Calculated properties

HISS gives an O vacancy near the interface of Al2O3 on In-terminated InAs(001) (4.5 Å into the amorphous Al2O3 from interface 2, the lower cation-terminated (001) face of InAs against Al2O3, at a site bonded to 3 Al) (remark: one site in one model; one charge is only metastable; includes a wider rearrangement of the stack; a nearby site is lower; a lower state of another sort isn't counted; a lower structure may be missing; the same calculation in HSE06 missed its lab check) a Fermi level position above the InAs VBM where the stable charge state changes between +2 and +1 of 3.19 eV and a Fermi level position above the InAs VBM where the stable charge state changes between +2 and 0 of 1.89 eV.